| crystal | symmetry | case | method | remark | result |
|---|---|---|---|---|---|
| trigonal Bi<sub>2</sub>S<sub>3</sub>Sb | P-3m1, No. 164 | pressure: 0.5 GPa | WC | doubtful | density of states at the Fermi energy 0.515 states/eV per atom |
| cubic hafnium mononitride | Fm-3m, No. 225 | pressure: 9 GPa | PBEsol | - | density of states at the Fermi energy 0.294 states/eV per atom; average v<sub>F</sub> 11.17 10⁵ m/s |